Simulation summary

## GeS [R-3m], temperature: 300, bands: hse06, carriers: holes, doping: 19
perturbation theory (r²SCAN) results
electronic permittivity, as AMSET was given it: 12.3

## HgK2SiO4 [I-4]
DFT (r2SCAN) results
density: 4.84 g/cm³
cohesive energy: 4.24 eV/atom

## CeNI [P4/nmm]
r²SCAN+rVV10 results
shear modulus: 27 GPa
Young's modulus: 66 GPa

## Tl2O [R-3m], (0001) surface
r²SCAN+rVV10 results
surface energy: 0.19 J/m²